* SiO2 (silicon(IV) oxide) (space group #152), α-quartz structure, in shear on (10-11) along [-12-10], other stresses relaxed: r2SCAN (remark: the indices depend on the axes' setting, which may be turned 180° about c from the usual one) minimum Si–O distance at maximum stress among atoms that are neighbors in the unstrained crystal 1.6 Å, largest separation of initially neighbouring silicon and oxygen atoms at the highest stress reached 1.68 Å